an O vacancy with added H near the interface of HfO2/SiO2 on Si0.75Ge0.25(001) strained to Si (in amorphous SiO2, 0.1 Å from interface 1, where SiO2 meets the top (001) surface of Si0.75Ge0.25) was studied in r²SCAN (remark: one site in one model; not checked against measurements), where its binding energy (positive if bound) relative to interstitial H 6.6 Å into the Si0.75Ge0.25 (Fermi level at the VBM of Si0.75Ge0.25) equals 0.78 eV, its binding energy (positive if bound) relative to interstitial H 6.6 Å into the Si0.75Ge0.25 (Fermi level at mid-gap of Si0.75Ge0.25) equals 0.78 eV and its binding energy (positive if bound) relative to interstitial H 6.6 Å into the Si0.75Ge0.25 (Fermi level at the CBM of Si0.75Ge0.25) equals 0.61 eV.
Antisite In on the Zn sublattice in InGaZnO4 [P2/m, #10] (host with row-type Ga–Zn order, defect in charge state q = +1) was studied in r²SCAN, where its mean Bader charge per atom for 2 Zn atoms lying 3.4 Å from the defect center equals 1.33 e and its Bader effective charge of an individual In atom at a distance of 3.6 Å from the defect center equals 1.94 e.
Within B2GP-PLYP-D3(BJ)//ωB97X-D3(BJ), the reaction AsH2(CF3)(g) + e⁻ → AsH2(g) + CF3⁻(g) (remark: not checked against measurements) is found to have a thermochemical threshold at 0 K of 0.98 eV.
Within TASK on r²SCAN geometries, GaAs (F-43m) with a substitutional sulfur concentration of 1.4×10²¹ cm⁻³ (6.25% of the arsenic sublattice) (periodic dopants in charge state q = 0, undoped lattice parameters from r2SCAN, w/o SOC) (remark: not checked against measurements; the sampled k-points may miss some valleys) is found to have an EF − EC (undoped host with the same number of electrons in jellium) of 0.802 eV.
CH3CH2C(O)CHCHCHC* dissociation to CH3CH2C(O)CHCCHC* + H* at the (0001) surface of ruthenium was studied in harmonic transition-state theory on rev-vdW-DF2 (remark: this method missed its lab check on barriers), where its log₁₀ of the forward rate constant kf (s⁻¹) at 200 °C equals 10.2, its log₁₀ of the forward rate constant kf (s⁻¹) at 300 °C equals 10.8, its log₁₀ of the forward rate constant kf (s⁻¹) at 400 °C equals 11.2 and its log10 of the reverse rate constant in s⁻¹ at 300 °C, per site at unit coverages equals 7.8.
Within HISS, interstitial H in the near-interface region of the Al2O3/GaN(0001) system (4.6 Å into the amorphous Al2O3 from interface 2, the N face, (000-1), of GaN against Al2O3, bonded to 1 O at charge +1, bonded to 1 Al at charge -1, Fermi level at the VBM of GaN, against H2 molecules) (remark: one site in one model; its depth differs with its charge; not checked against measurements) is found to have an E_f (q = +1) of -2.65 eV.
oxygen vacancy near the a-Al2O3/a-In3GaZn2O8 interface (d = 0.1 Å from interface 1 into a-In3GaZn2O8, first shell 1 Al / 1 Ga / 1 In) was studied in TASK (remark: one site in one model; shallow levels aren't counted; a lower structure may be missing), where its charge state stable throughout the band gap of amorphous In3GaZn2O8 equals 2 e.
Zr on Al's site paired with one Al vacancy in Al3Zr [I4/mmm] (D023 structure) was studied in PBEsol + transition-state theory with r²SCAN vibrations (remark: the same calculation in r2SCAN missed its lab check on diffusion in compounds), where its log10 of the defect diffusivity in the basal plane in cm²/s at 300 °C equals -13.4.
An O atom (bonded to 1 In and 2 Ga; 3.66 Å from the defect) at interstitial H (charge -1; as a hydroxyl; nearest metals Ga at 2.4 Å, Zn at 2.4 Å, Ga at 2.6 Å, In at 2.8 Å and Zn at 2.9 Å) in a-In–Ga–Zn–O with cation ratio In:Ga:Zn = 2:2:1 was studied in r²SCAN (remark: not checked against measurements; a learned potential made the glass; it may ionize in a larger cell; metals trap two of the electrons, and in HSE06 such forms are almost never as stable as charge +1; without the cell's charged background, about 0.2 eV higher per unit of positive charge; with the core hole its sign may differ), where its initial-state O 1s core-level shift (CLS) from the mean O binding energy in the defect-free film equals 0.04 eV and its O 1s binding energy shift in the initial-state approximation, relative to the same atom without the defect equals -0.12 eV.
An O atom (bonded to 1 In and 2 Ga at 1.85 to 2.21 Å) in amorphous In-Ga-Zn oxide (In:Ga:Zn = 4:2:3) (defect-free, quenched sample 2) was studied in HSE06 on r²SCAN geometries (remark: such values missed their lab check; a learned potential made the glass), where its ¹⁷O quadrupole coupling C_Q (eQV_zz/h) equals 4.92 MHz.
The initial uptake of MoCl5 after the inhibitor (dimethylamino)trimethylsilane (100 Pa; a layer with a one-molecule gap in each cell wherever it stays) on bare W(110) against amorphous Si3N4 having 4.3 NH2 and 4.3 NH sites per nm² (under 10 Pa of precursor) was studied in transition-state theory on rev-vdW-DF2//r²SCAN+rVV10 (no better than guessing on published processes) (remark: this method missed its lab check on sticking probabilities; first steps on ideal surfaces, not a film's selectivity; one patch of a glass that a learned potential made; the slab has a lower form; this approach missed its lab check on selectivity; uptake on Si3N4 may be too high; uptake on W(110) may be too high), where its decadic logarithm of the uptake rate ratio r(W(110))/r(Si3N4) at 250 °C equals 0.0 and its decadic logarithm of the uptake rate ratio r(W(110))/r(Si3N4) at 400 °C equals 0.5.
Within PBE0-D3(BJ)/SMD//B3LYP-D4, the aqueous cleavage of the Si-Si bond of SiH2-SiH2 in the ring SiH2(SiH2)3 (a cluster model of amorphous silicon) by OH⁻ (3 further explicit waters, etchant at 1 mol/L, direct path with no adduct) (remark: this method missed its lab check; the change with temperature is unreliable) is found to have a per-bond log10 TST rate (rate in s⁻¹) for 1 M etchant at T = 80 °C of 3.2.
Within r²SCAN+rVV10, H2O on an amorphous SiO2 surface with an Si-CH3 density of 4.1 nm⁻² (intact molecule, surface coverage 0.69 nm^-2) (remark: one small patch, and a learned potential made the glass) is found to have a shortest hydrogen bond (O-H···O), adsorbate H to acceptor of 2.09 angstrom and a largest Δr(O–H) upon adsorption of 0.004 angstrom.
Within GGA-PBEsol, wurtzite AlN with Sr on 8.33% of the cation sites and Ge on 8.33% of the cation sites (stress-free, one quasi-random Al40Sr4Ge4N48 cell, single domain) (remark: the same calculation in r2SCAN+rVV10 missed its lab check) is found to have a piezoelectric modulus d33 of 6.3 pm/V, a piezoelectric modulus d31 of -2.6 pm/V, a piezoelectric modulus d15 of -4.7 pm/V and an effective d33,f of a film clamped by its substrate, along c of 4.54 pm/V.
Within ωB97M-V//ωB97X-D3(BJ), the gas-phase dissociative ionization e⁻ + InH(NMe2)2 → InH(NMe2) + NMe2⁺ + 2 e⁻ (remark: not checked against measurements; a ground state's spin is unsure; the ion is taken intact, though it has a lower isomer) is found to have a thermochemical threshold at 0 K of 11.32 eV.
HfO2, tetragonal, S.G. P42/nmc, 25% of cation sites occupied by Sn (unstressed, disorder represented by a single Hf24Sn8O64 quasirandom cell) was studied in r²SCAN+rVV10 (remark: the tetragonal cell is distorted, and is tetragonal only on average), where its average AIM (Bader) charge of Sn equals 2.59 e, its average AIM (Bader) charge of Hf equals 2.74 e and its average AIM (Bader) charge of O equals -1.35 e.
Within PBE0-D4//rev-vdW-DF2, solid Al(C7H9N)Cl3 (C7H9N has SMILES Cc1cncc(C)c1) (molecular crystal, space group P-1, Z = 2 in the primitive cell, hypothetical structure based on the Ga analogue) (remark: the same calculation in rev-vdW-DF2 missed its lab check on differences between like compounds; melting and decomposition are ignored; this method overstates metal-organics' vapor pressures, on average over tenfold; a very soft mode may overstate the entropy and pressure) is found to have a vapour pressure at 25 °C expressed as log₁₀(p/Pa) of -2.8, a vapour pressure at 100 °C expressed as log₁₀(p/Pa) of 1.1, a vapour pressure at 150 °C expressed as log₁₀(p/Pa) of 2.9, a vapour pressure at 200 °C expressed as log₁₀(p/Pa) of 4.4 and a temperature giving 1 Torr saturation vapor pressure over the solid of 399 K.
MoSi2 [I4/mmm, #139] (C11b phase, tensile loading in the [001] direction with the other stresses relaxed, hydrostatic pressure fixed at 4 GPa, stress and strain measured from the hydrostatically loaded state) was studied in r²SCAN (remark: past the first instability in r2SCAN), where its strain enthalpy at 12.5% tensile strain equals 233.3 meV/atom, its strain enthalpy at 15% tensile strain equals 310.0 meV/atom, its strain enthalpy at 17.5% tensile strain equals 389.7 meV/atom, its strain enthalpy at 20% tensile strain equals 470.2 meV/atom and its strain enthalpy at 22.5% tensile strain equals 549.2 meV/atom.
single-layer SnS with the SnS structure (under -1% biaxial strain, relaxed from a polar initial structure) was studied in LDA (remark: not checked against measurements; it has no polar well), where its lattice parameter in the armchair direction equals 3.988 angstrom, its unit-cell length along the zig-zag direction equals 3.961 angstrom, its vertical centre-to-centre distance between the highest and lowest atoms equals 2.97 angstrom, its armchair-axis polar displacement δ of the metal atoms equals 0.052 angstrom, its 2D stress in the armchair direction (tensile positive) equals -0.30 N/m and its 2D stress in the zigzag direction (tensile positive) equals -0.44 N/m.
the gas-phase ion-pair formation e⁻ + GaMe2(OSiMe3) → GaMe2⁺ + OSiMe3⁻ + e⁻ was studied in r²SCAN-D4//ωB97X-D3(BJ) (remark: not checked against measurements), where its thermochemical threshold at 0 K equals 7.88 eV.
Within r²SCAN molecular dynamics, the recoil ejection of Si(NH2) from the surface of β-Si3N4(0001) covered with NH2 (6.0 nm⁻²) and NH (6.0 nm⁻²) (single trajectory, recoil energy 22.62 eV, whole Si(NH2) group kicked along the outward surface normal, 3 Si–N bonds to the surface, group's Si atom 2.27 Å below the topmost atom, 1.50 nm² cell, 0 K) is found to have a m(Si(NH2)) within the atomic spheres at t = 5.4 fs of 0.00 μB, a m(Si(NH2)) within the atomic spheres at t = 10.84 fs of 0.00 μB, a m(Si(NH2)) within the atomic spheres at t = 17.65 fs of 0.00 μB, a m(Si(NH2)) within the atomic spheres at t = 25.56 fs of 0.32 μB, a m(Si(NH2)) within the atomic spheres at t = 35.01 fs of 0.14 μB and a m(Si(NH2)) within the atomic spheres at t = 45.03 fs of 0.01 μB.
Within r²SCAN with spin–orbit coupling + Boltzmann transport with a constant mean free path, VRh3 [Pm-3m] (r2SCAN structure) (remark: not checked against measurements) is found to have a [ρ(B) − ρ(0)]/ρ(0) (orbital, B ⊥ J, mean of three axes, Bλ = 100 T nm) of 0.44 %, a [ρ(B) − ρ(0)]/ρ(0) (orbital, B ⊥ J, mean of three axes, Bλ = 1000 T nm) of 23 %, an orbital LMR at B × MFP = 100 T nm (mean of three axes) of 0.059 % and an orbital LMR at B × MFP = 1000 T nm (mean of three axes) of 1.6 %.
Within GGA-PBEsol, SrAu5 [P6/mmm, #191] (remark: not checked against measurements) is found to have a square of the intraband plasma energy along the a axis of 21.6 eV² and a cc component of the squared intraband plasma frequency, (ħω_p,cc)² of 57.7 eV².
the aqueous conversion of [NbOCl(OH)4]²⁻ (distorted octahedral, singlet) to [NbO2Cl(OH)2]²⁻ (trigonal bipyramidal, singlet) (balanced with H2O(l)) was studied in ωB97M-V/SMD//B3LYP-D4 with no outer waters (remark: not checked against measurements), where its ΔG°(25 °C) equals 11.9 kJ/mol.
Within GGA-PBEsol, Ge-alloyed polar Pca2₁ ZrO2 with Ge on 9.38% of cation sites (unstressed, disorder represented by a single Zr29Ge3O64 quasirandom cell) (remark: not checked against measurements; the polar phase is strongly distorted) is found to have an a-axis lattice constant of 5.289 angstrom, a unit-cell parameter b of 5.016 angstrom and a c-axis lattice constant of 5.056 angstrom.
An O atom (of a hydroxyl; neighbours In at 2.13 Å (which has 6 O), In at 2.15 Å (4 O), In at 2.31 Å (5 O); H at 0.992 Å; 0.99 Å from the defect) at interstitial H (charge -1; as a hydroxyl; nearest metals Ga at 2.4 Å, In at 2.4 Å, In at 2.7 Å, Ga at 2.9 Å and In at 2.9 Å) in a-In–Ga–Zn–O with cation ratio In:Ga:Zn = 5:1:3 was studied in r²SCAN (remark: such values missed their lab check; a learned potential made the glass; the structure isn't a minimum in HSE06; metals trap two of the electrons, and in HSE06 such forms are almost never as stable as charge +1; includes a lasting rearrangement of the glass), where its ¹⁷O quadrupole coupling C_Q (eQV_zz/h) equals -4.42 MHz and its asymmetry parameter of the nuclear quadrupole interaction equals 0.72.
Within rev-vdW-DF2, rocksalt VC is found to have an ω_max (no LO–TO splitting) of 727 cm-1, a zero-point energy of 0.079 eV/atom and a molar vibrational entropy at 298 K (per mole of formula units) of 29.8 J/(mol K).
H2O adsorbed on a full inhibitor layer of hexafluoroacetylacetone (enol) (bound by Hhfac + OH* → C5HO2F6* + H2O; 2.5 per nm²) on amorphous HfO2 with 6.7 OH per 100 Å² of surface (1.19 nm² periodic slab model) was studied in rev-vdW-DF2//r²SCAN+rVV10 (remark: r2SCAN+rVV10 missed its lab check on layers' densities and losses; one patch of a glass that a learned potential made), where its molecular E_ads, negative for exothermic adsorption equals -0.70 eV.
Within r²SCAN with HSE06 band edges, a Mo substitutional on C in 4H-SiC (at the 2b Wyckoff position, CN = 4 (Si), d_avg = 1.88 Å, growth conditions most favourable for incorporation, Δμ(Mo) = -0.31 eV, Δμ(C) = -0.04 eV, zero = pure element) (remark: not converged with the cell's size; an unsure finite-size correction; not checked against measurements) is found to have a formation energy in the +4 charge state with the Fermi level at the valence band maximum of 5.27 eV and a formation energy in the +3 charge state with the Fermi level at the valence band maximum of 4.93 eV.
Within r²SCAN+rVV10, a shorted capacitor of tetragonal (P4mm) BaTiO3 (001) between O-ended RuO2(110) electrodes (11 cation planes thick, ending in BaO, rutile RuO2 strained to fit the film, single domain) (remark: not checked against measurements; an interface reacted) is found to have a zero-field polarization along the film normal for the mid-film geometry of 23.8 μC/cm² and a through-thickness strain in the middle of the film relative to bulk strained to the same in-plane lattice of -0.7 %.
the reaction Cu(acac)2(g) + 4 AlH3(N(CH3)3)(g) → CuAl2(s) + 2 AlH2(acac)(g) + 4 N(CH3)3(g) + 4 H2(g) (acac: acetylacetonate) was studied in r²SCAN+rVV10//rev-vdW-DF2 (remark: this method missed its lab check, putting depositions too far uphill), where its ΔE_elec of reaction equals -3.57 eV, its ΔrG at 200 °C, pi = 1 bar for every gas equals -6.81 eV, its ΔrG at 300 °C, pi = 1 bar for every gas equals -7.43 eV and its ΔrG at 400 °C, pi = 1 bar for every gas equals -8.05 eV.
Co on Si's site in zinc-blende SiGe [F-43m] (an ordered alloy, net spin 2 μB at charge -1 and 3 μB at charge -2) was studied in DD-r²SCAN, where its (-2/-1) CTL above the VBM equals 0.64 eV and its (-2/-1) CTL below the CBM equals 0.46 eV.